First-principles data

Formula  Space group  Functional  Remark  Result
Hg₅Pb₃S₆Se₂  P3m1  DFT (r2SCAN)  -  V/N 30.0 Å3/atom
CClO₂Sn  C2/m  DFT-PBEsol  doubtful  average electron effective mass 3.48 m_e